Calculated properties

hexagonal La2O3 (P-3m1), interstitial H next to interstitial H, charge 0, C2h symmetry; HSE06 at r2SCAN's lattice; hydrogen–hydrogen bond distance in the defect centre 0.747 Å